Q: What does r2SCAN+rVV10 give for a surface Ru atom (bonded to O and 9 Ru, and to C and S of the adsorbate; 1.1 Å below the adsorbate-free surface's top heavy atom) beside intact adsorbed COS on Ru(0001), with a quarter layer of O in hcp hollows (2×2) (coverage 0.99 per nm²) (remark: partly dissociated, with a bond stretched by over 18%; at best metastable, as a reacted form is lower)?
A: The Ru-O bond distance is 2.06 Å, the shortest Ru-Ru bond distance is 2.60 Å, the maximum Ru–Ru bond length is 2.85 Å, the Ru–C bond length to the adsorbate is 2.18 Å and the Ru–S bond length to the adsorbate is 2.36 Å.